Computed values

r2SCAN + SOC predicts that tetragonal ScBa2O3Br (space group P4/nmm, #129) has a valence-band spin splitting of 0.00 meV, a VB spin-splitting coefficient α of 0.00 eV Å, a magnitude of the conduction-band spin splitting of 0.00 meV and a k-linear conduction-band spin-splitting coefficient of 0.00 eV Å.

r2SCAN+U+rVV10 predicts that trigonal Mn2CuO6 (space group P-31m, #162) has a calculated bandgap energy of 0.00 eV.

r2SCAN+rVV10 gives GeNb2Se4 (space group P21/c) a calculated E_g^dir of 0.19 eV.

r²SCAN gives tetragonal In2Pt9Sc (space group P4/mmm, #123) an average QTAIM charge of Sc of 1.72 e, an average QTAIM charge of Pt of -0.44 e and an average QTAIM charge of In of 1.13 e.

HSE06 predicts that trigonal Sc2H2BrCl3 (space group P3m1, #156) has a calculated E_g^dir of 3.93 eV and a calculated E_g^SOC of 3.88 eV.

r2SCAN+U gives monoclinic Cr2Sr2O7 (space group C2/m, #12) a shear modulus of 20.2 GPa, an elastic modulus of 55.0 GPa, a Poisson ratio of 0.36, a D_calc of 3.64 g/cm3, a bulk modulus B of 63.3 GPa and an A^U of 7.6.

r²SCAN gives orthorhombic GaFe2Y (space group Pmma, #51) a plasma frequency of 3.58 eV, a Fermi velocity v_F (rms) of 3.88 ×10⁵ m/s, a ρ_0λ product of 17.7 ×10⁻¹⁶ Ω m², a minimum plasma frequency of 3.22 eV, a maximum plasma frequency of 3.97 eV and a product of bulk resistivity and mean free path (ρ_0λ) along the optimal axis of 15.5 ×10⁻¹⁶ Ω m².

r²SCAN gives rhombohedral Au2AgRhBa6 (space group R3, #146) an elastic stiffness constant C15 of 1.8 GPa.

r²SCAN predicts that tetragonal GaZn2Rh5Y2 (space group P4/mbm, #127) has an Y 4d projected DOS at the Fermi level (states/eV per Y atom) of 0.39, a Rh 4d projected DOS at the Fermi level (states/eV per Rh atom) of 0.58, a Zn 3d projected DOS at the Fermi level (states/eV per Zn atom) of 0.016, a Ga 4s projected DOS at the Fermi level (states/eV per Ga atom) of 0.044 and a Ga 4p projected DOS at the Fermi level (states/eV per Ga atom) of 0.43.

r²SCAN predicts that orthorhombic NbTaB (space group Cmcm, #63) has a shear modulus of 143 GPa, an elastic modulus of 357 GPa, a Poisson ratio of 0.25, a D_calc of 11.5 g/cm3, a bulk modulus B of 238 GPa and an A^U of 0.04.

r2SCAN+rVV10 gives monoclinic MgAg2Rb2Br6 (space group C2/m, #12) an average QTAIM charge of Rb of 0.86 e, an average QTAIM charge of Ag of 0.46 e, an average QTAIM charge of Mg of 1.71 e and an average QTAIM charge of Br of -0.73 e.

r²SCAN predicts that monoclinic Ga4Pd2Mg3 (space group C2/m, #12) has a Bader volume averaged over Mg sites of 6.5 Å^3, a Bader volume averaged over Pd sites of 25.1 Å^3 and a Bader volume averaged over Ga sites of 20.6 Å^3.

r2SCAN+U shifted to the HSE06 gap gives Ba4SrMo3O12 (space group Immm) a refractive index n (λ → ∞) of 2.41, an ε_inf of 5.82, a refractive index at 589 nm of 2.39, a long-wavelength refractive-index anisotropy of 0.031, a birefringence (λ = 589 nm) of 0.534 and an E_onset (direct absorption, α = 1/μm) of 1.58 eV.

r²SCAN gives orthorhombic Sn4PdRuCa2 (space group Amm2, #38) an interband ε_2 averaged over 800–2500 nm of 29.

r²SCAN predicts that tetragonal AuCuMnCr (space group I-4m2, #119) has an ε_2 at 0.5 eV excluding the intraband (Drude) term of 13, an ε_2 at 0.75 eV excluding the intraband (Drude) term of 8.6, an ε_2 at 1 eV excluding the intraband (Drude) term of 15, an ε_2 at 1.25 eV excluding the intraband (Drude) term of 22, an ε_2 at 1.5 eV excluding the intraband (Drude) term of 21 and an ε_2 at 2 eV excluding the intraband (Drude) term of 19.

r2SCAN+rVV10 shifted to the HSE06 gap gives Rb2DyBiSe4 (space group P2/m) (remark: 4f levels left out) a calculated absorption onset energy minus bandgap of 0.30 eV, an E_onset (direct absorption, α = 10/μm) of 3.19 eV, an absorption coefficient at 589 nm from direct transitions of 0.00 per μm and an ideal solar cell efficiency for a 0.5 μm thick absorber with direct absorption only of 8.0 %.